DFT results

crystal; space group; case; method; a-axis lattice constant [Å]; lattice parameter c [Å]; mean dopant–neighbour distance over the 12 closest atoms [Å]; atomic volume change ΔΩ/Ω0 [%]
NiPd; R-3m; Al at the Ni position (AlNi), x_Al = 12.5%; DFT-LDA; 2.639; 12.41; 2.605; 0.985